The (10-10) surface of Hf2Zr7 (P-62m) (22.4 Å film) was studied in SCAN+rVV10 (remark: doubtful: it includes the strain energy of another functional's geometry), where its specific surface energy equals 1.96 J/m².
Within GW (G0W0@PBEsol), a sheet of LiO2Cl (P42/ncm) (1 layer) (remark: doubtful) is found to have a computed Eg of 7.34 eV.